pristine ruthenium (0001) substrate, surface Ru atom (bonded to 9 Ru, and to Cl and W of the adsorbate; 0.1 Å above the adsorbate-free surface's top heavy atom; one of 2 alike) beside the adsorbed product of the step WCl4* → WCl3* + Cl* (earlier: WCl5 dissociates at its bond to Cl), θ = 0.99 nm⁻² by RPBE ΔSCF on r2SCAN+rVV10 geometries (remark: its lab check passed, but had no case like this; the product may have lower forms) → Ru 3d5/2 core-level binding energy relative to EF (calibrated against one experimental peak) 279.71 eV, Ru 3d5/2 relative binding energy (substrate line set to zero) -0.29 eV